Crystal & Case & Functional & Remark & log10 of the reactive sticking probability at 300 °C, assuming no blocking by the layer \\
\hline
the reaction Ru(dmpd)2* → Ru(dmpd)* + dmpd* on Ru(0001) precovered with 3.8 NH per nm² & 1.59 nm² cell, dmpd: 2,4-dimethylpentadienyl & harmonic transition-state theory on RPBE//rev-vdW-DF2 & the path may rise further; any barrier to entering the layer is left out; only an estimate, as no saddle converged; may be too fast, as any rise to the separated fragments isn't counted & -26.0 \\
elementary step HCOOH* → HCOO* + H* on C$_6$H$_6$-covered Mo(321) with 1.2 preadsorbed C$_6$H$_6$ per nm² & lateral cell area: 1.67 nm² & harmonic transition-state theory on optB88-vdW//rev-vdW-DF2 & the same calculation in rev-vdW-DF2 missed its lab check on clean surfaces' barriers; any barrier to entering the layer is left out & 0.0 \\